DFT results

| Crystal | Symmetry | Functional | Remark | Pugh's ductility index (B/G) | P-wave velocity VP [km/s] | Shear-wave speed cs [km/s] | Average acoustic velocity [km/s] | Debye temperature [K] | Minimum phonon thermal conductivity [W m-1 K-1] |
|---|---|---|---|---|---|---|---|---|---|
| Ta2ZnC | P63/mmc | r2SCAN | metallic, and in good metals electrons carry most of the heat | 1.79 | 5.17 | 2.92 | 3.25 | 400 | 1.0 |